Q: What does r2SCAN give for a neutral Zr vacancy (site 1 of 2) in Zr2MoN3 (C2/m) (36-atom cell)?
A: The D(E) averaged from about 0.4 eV below to about 0.4 eV above E<sub>F</sub> is 0.331 states/eV per atom.

Q: What does PBEsol give for Ge substituting for Ga (site 1 of 3) in Y2AuZn3Ga4 (C222) (1 in 12)?
A: The D(E) averaged from about 0.4 eV below to about 0.4 eV above E<sub>F</sub> is 0.318 states/eV per atom.

Task: estimate the v2-sregTM result for intermetallic TaNi<sub>3</sub> (Pm-3n).
Answer: D(E) averaged from about 0.4 eV below to about 0.4 eV above E<sub>F</sub> 0.864 states/eV per atom

Q: What does PBEsol give for V4W5 (I4/mmm)?
A: The D(E) averaged from about 0.4 eV below to about 0.4 eV above E<sub>F</sub> is 0.764 states/eV per atom, the G<sub>Hill</sub> is 88.96 GPa, the E<sub>VRH</sub> is 240.2 GPa, the C11 is 431.8 GPa, the C12 is 184.4 GPa and the C13 is 184.2 GPa.

Task: estimate the rVV10 result for a neutral Se vacancy (next to 2 Mo and 1 Re) in TaMo2ReSe8 (Pmm2) (24-atom cell).
Answer: D(E) averaged from about 0.4 eV below to about 0.4 eV above E<sub>F</sub> 0.453 states/eV per atom, cell spin magnetic moment 0.000 μ_B and largest on-site spin moment 0.000 μ_B

Task: estimate the HSE06 result for NbMoN<sub>2</sub> (niobium molybdenum nitride) (P-6m2).
Answer: D(E) averaged from about 0.4 eV below to about 0.4 eV above E<sub>F</sub> 0.374 states/eV per atom

Q: What does PBEsol give for substitutional Sn on the P site (next to 1 Al and 3 Ga) in AlGa<sub>7</sub>N<sub>6</sub>P<sub>2</sub> (P3m1) (site fraction 1/8)?
A: The D(E) averaged from about 0.4 eV below to about 0.4 eV above E<sub>F</sub> is 0.090 states/eV per atom.

Q: What does HSE06 give for neutral antisite W on the Mo sublattice in intermetallic TaNb<sub>2</sub>W<sub>4</sub>Mo (Pmmm) (32-atom supercell)?
A: The D(E) averaged from about 0.4 eV below to about 0.4 eV above E<sub>F</sub> is 0.442 states/eV per atom.

Q: What does AM05 give for Al<sub>4</sub>Zr<sub>2</sub>C<sub>5</sub> (aluminum zirconium carbide) (R-3m)?
A: The D(E) averaged from about 0.4 eV below to about 0.4 eV above E<sub>F</sub> is 0.172 states/eV per atom.

Q: What does r2SCAN give for substitutional Mo on the vanadium site in intermetallic Nb<sub>6</sub>VAl (Pm-3) (site fraction 1/4)?
A: The D(E) averaged from about 0.4 eV below to about 0.4 eV above E<sub>F</sub> is 0.950 states/eV per atom.

Task: estimate the r2SCAN result for the neutral As vacancy (next to 3 Hf and 3 Zr) in ZrHf<sub>3</sub>Sb<sub>2</sub>As<sub>2</sub> (P3m1) (32-atom supercell).
Answer: D(E) averaged from about 0.4 eV below to about 0.4 eV above E<sub>F</sub> 0.462 states/eV per atom

Q: What does vdW-DF-C09 give for Y<sub>2</sub>CdGe<sub>2</sub> (yttrium cadmium germanide) (P4/mbm)?
A: The D(E) averaged from about 0.4 eV below to about 0.4 eV above E<sub>F</sub> is 0.319 states/eV per atom.

Q: What does LDA give for substitutional Ag on the Rh site in intermetallic RhCu<sub>2</sub>In (P4/mmm) (site fraction 1/8)?
A: The D(E) averaged from about 0.4 eV below to about 0.4 eV above E<sub>F</sub> is 0.300 states/eV per atom.

Task: estimate the GFN1-xTB (tight binding) result for a sheet of NbMo4SSe9.
Answer: D(E) averaged from about 0.4 eV below to about 0.4 eV above E<sub>F</sub> 0.686 states/eV per atom

Q: What does HSEsol give for substitutional Cu on the Ir site (next to 2 In and 10 Ir) in intermetallic Ir<sub>8</sub>In (I4/mmm) (site fraction 1/24)?
A: The D(E) averaged from about 0.4 eV below to about 0.4 eV above E<sub>F</sub> is 0.733 states/eV per atom.

Q: What does PBEsol give for intermetallic SrY<sub>3</sub>Au<sub>4</sub>Al<sub>4</sub> (Pm)?
A: The D(E) averaged from about 0.4 eV below to about 0.4 eV above E<sub>F</sub> is 0.565 states/eV per atom and the energy of mixing ΔE<sub>mix</sub> (reference states: SrAuAl and YAuAl, both in space group Pnma) is 23.46 meV per atom.